DFT results

TlSe-type InGaTe2, under uniaxial strain of +2% in the [100] direction
functional: DFT (r2SCAN)
strain energy: 0.947 meV/atom
uniaxial normal stress (compression negative): 0.519 GPa

Cu3NS4 (space group I-42m), on the lattice of Cu3BS4
functional: BEEF-vdW
calculated band gap: 0.00 eV

VTiTaGe3 (space group Imm2), pressurized to 5 GPa
functional: LAK
electronic DOS in a window of about ±0.2 eV centered on the Fermi energy: 0.675 states/eV per atom

WCoNi2Si5 (space group Imm2)
functional: DFT (r2SCAN)
E_form: -0.24 eV/atom

Mg2Cd5Te7 (space group R3m), (0001) biaxial strain, ε = +0.75%
functional: DFT-PBEsol
electron effective mass: 0.08 m₀

Ca2PtSn (space group Cmc21)
functional: MACE-MPA-0 (machine-learned potential)
E_form: -0.82 eV/atom

Ni5CuIn4 (space group P4/mmm)
functional: DFT (r2SCAN)
cell volume per atom: 14.3 Å3/atom

Pd7Al (space group Fm-3m)
functional: rev-vdW-DF2
cell volume per atom: 15.0 Å3/atom

Pb4CdTe5 (space group C2/m), pressurized to 3 GPa
functional: DFT (r2SCAN)
cell volume per atom: 31.5 Å3/atom

Ti2CoAl5 (space group P4/mmm), pressurized to 3 GPa
functional: DFT-PBEsol
electronic DOS in a window of about ±0.2 eV centered on the Fermi energy: 0.606 states/eV per atom
spin polarisation near the Fermi level: -19.54 %
maximum site-projected spin moment: 0.716 Bohr magnetons
magnetocrystalline anisotropy energy (positive for an easy axis): 0.003 meV/atom
uniaxial magnetocrystalline anisotropy constant K_u (positive for easy axis): 0.035 MJ/m³
local orbital moment on the most magnetic species: 0.041 Bohr magnetons

HFeOSe (space group Pm)
functional: PET-OMat-S (machine-learned potential)
remark: doubtful: it relaxed to a cell whose proportions differ from the given one's by over 8%
lowest Γ-point phonon frequency excluding acoustic modes (imaginary reported as negative): 53.23 cm⁻¹

CrMnPd6 (space group P4/mmm), on the lattice of CrMnNi6
functional: DFT-PBEsol
mean nearest-neighbour (NN) spacing: 2.467 Å
⟨d⟩ from the Pd site to its 12 NNs: 2.472 Å